{"compound": "BaMg2Sb2", "space_group": "P-3m1", "system": "Ba vacancy", "method": "r2SCAN+rVV10 with HSE06 band edges", "transition level above valence band (0/-1) [eV]": 0.03, "transition level below conduction band (0/-1) [eV]": 1.33, "transition level above valence band (-1/-2) [eV]": 0.12, "transition level below conduction band (-1/-2) [eV]": 1.24}
{"compound": "In6TeO12", "space_group": "R-3", "system": "interstitial H", "method": "HSE", "transition level above valence band (+1/0) [eV]": 2.86, "transition level below conduction band (+1/0) [eV]": 0.01}
{"compound": "defect chalcopyrite ZnGa2S4", "space_group": "I-4", "system": "F on S's site", "method": "r2SCAN with HSE06 band edges", "transition level above valence band (+1/-1) [eV]": 2.35, "transition level below conduction band (+1/-1) [eV]": 1.19}
{"compound": "stannite Cu2CdSiTe4", "space_group": "I-42m", "system": "Ni atom occupying a Cu lattice site", "method": "HSE", "transition level above valence band (+1/0) [eV]": 0.04, "transition level below conduction band (+1/0) [eV]": 1.25}
{"compound": "magnesium beryllium sulfide (MgBeS2)", "space_group": "I-42d", "system": "Be-on-Mg antisite", "method": "HSE", "transition level above valence band (+2/0) [eV]": 0.20, "transition level below conduction band (+2/0) [eV]": 3.99}
{"compound": "lithium tantalate", "space_group": "Pnma", "system": "Li-on-Ta antisite", "method": "r2SCAN with HSE06 band edges", "remark": "further charges may be stable", "transition level above valence band (0/-1) [eV]": 1.36, "transition level below conduction band (0/-1) [eV]": 2.88, "transition level above valence band (-1/-4) [eV]": 1.61, "transition level below conduction band (-1/-4) [eV]": 2.63}
{"compound": "arsenic pentoxide", "space_group": "P41212", "system": "As vacancy, on the 4a site, fractional coordinates 0.1, 0.1, 0", "method": "HSE", "transition level above valence band (+3/+1) [eV]": 1.03, "transition level below conduction band (+3/+1) [eV]": 2.65, "transition level above valence band (+1/0) [eV]": 1.95, "transition level below conduction band (+1/0) [eV]": 1.74, "transition level above valence band (0/-1) [eV]": 2.30, "transition level below conduction band (0/-1) [eV]": 1.39}
{"compound": "W3Se4S2", "space_group": "P-6m2", "system": "F atom occupying a S lattice site", "method": "r2SCAN+rVV10 with HSE06 band edges", "remark": "The perfect crystal gains by a distortion that a defect or a carrier set off in another calculation, so it is probably unstable at 0 K, and these numbers are for the undistorted form", "transition level above valence band (+1/0) [eV]": 0.36, "transition level below conduction band (+1/0) [eV]": 0.72}